Computed values

We ran HSE on a complex of tungsten on the hafnium site and magnesium on the hafnium site in monoclinic HfO₂ in No. 14 (charge -1, spin 1/2, about C1 symmetry, nucleus: Hf with 7 O at 2.04 to 2.23 Å, 3.42 Å from the atom with the most spin) (remark: hardly checked against measurements for such a metal; the isotropic part lacks core polarization) and found that its ¹⁷⁷Hf principal hyperfine coupling constant (smallest in magnitude) is 21.3 MHz, its intermediate-magnitude principal value of the ¹⁷⁷Hf hyperfine tensor is 22.0 MHz and its ¹⁷⁷Hf principal hyperfine coupling constant (largest in magnitude) is 24.2 MHz.